r²SCAN on HSE06 geometries predicts that a W-for-Hf substitution (W_{Hf}) in monoclinic hafnia (charge 0, spin 1, about C1 symmetry, nucleus: Hf with 7 O at 2.04 to 2.25 Å, 3.41 Å from the atom with the most spin, mean of 2 alike) (remark: hardly checked against measurements for such a metal; the isotropic part lacks core polarization) has an isotropic ¹⁷⁷Hf hyperfine coupling a of 8.36 MHz and an axial ¹⁷⁷Hf hyperfine coupling b (A∥ = a + 2b) of 0.25 MHz.